Calculated properties

| compound | symmetry | system | method | remark | calculated smallest direct gap [eV] |
|---|---|---|---|---|---|
| monoclinic Al2S2ClBr | Cm | -1.2% isotropic strain within the (010) plane | HISS | - | 5.030 |
| monoclinic RbSnInBr4Cl2 | C2 | - | r²SCANh | - | 3.412 |
| orthorhombic Ga3PAsN | Imm2 | - | r²SCAN+SOC | doubtful: the gap is so narrow that the bands may be crossed or inverted | 0.137 |
| orthorhombic magnesium zirconate | Imma | - | DFT-HSE06 | - | 4.783 |
| H4NBr phase III | - | - | HSE06+D3 | - | 5.667 |
| tetragonal SnCd4Se5 | I-4 | +1% isotropic strain within the (001) plane | DFT-HSE06 | - | 2.115 |
| GaAlN2 | P-4m2 | +1.6% biaxial strain in the (001) plane, other dimensions held | mBJ | - | 3.634 |
| trigonal InAl3N4 | P3m1 | - | QSGW | - | 3.449 |
| orthorhombic antimony pentoxide | Fdd2 | -1% isotropic strain within the (001) plane | CAM-B3LYP+SOC | - | 5.943 |
| tetragonal PbTiS3 | P4mm | - | GW (G0W0@HSE06) | - | 1.821 |
| tetragonal BaCaIn2Al2Te8 | P422 | -3% isotropic strain within the (001) plane | DD-PBE0+SOC | - | 1.343 |
| orthorhombic BaCdLa2O5 | Immm | - | DFT (LDA) | - | 2.627 |
| rhombohedral CsClF6 | R-3m | +2% [11-20] uniaxial strain, lateral dimensions fixed | DFT-HSE06 | - | 4.751 |
| monoclinic Pb5SeTe4 | C2/m | +3% isotropic strain within the (010) plane | DFT-PBEsol | - | 0.544 |
| monoclinic Cu2CaSnSe3S | Cm | - | DFT-HSE06 | - | 1.605 |
| orthorhombic B4P3N | Imm2 | ε_biax = +3% in the (010) plane, all other strains zero | evGW@r²SCAN | - | 1.466 |